trigonal InNaBr4 (P3m1) by LDA => heat of formation -1.1 eV/atom
orthorhombic PbCdLa2 (Amm2) by GGA-PBEsol (remark: doubtful: it includes the strain energy of another functional's geometry) => heat of formation -0.4 eV/atom
monoclinic Al2ZnSe2Te2 (C2) by SevenNet-l3i5 (machine-learned potential) => heat of formation -0.6 eV/atom
orthorhombic Nb2Pd3Se8 (Pbam) by GGA-PBEsol => heat of formation -0.6 eV/atom
6H-SiC, P63mc starting geometry (form 1) by GGA-PBEsol => heat of formation -0.3 eV/atom; vs expt.: formation enthalpy -65.2 kJ/mol (6H, 298 K)
monoclinic Ta2YLaO8 (P2) by vdW-DF-cx (remark: doubtful: it includes the strain energy of another functional's geometry) => heat of formation -3.5 eV/atom
orthorhombic ZnB4In (Pmmm) by GGA-PBEsol => heat of formation 0.4 eV/atom
Tl2La2Sb2O (Imm2) by MACE-MPA-0 (machine-learned potential) => heat of formation -1.2 eV/atom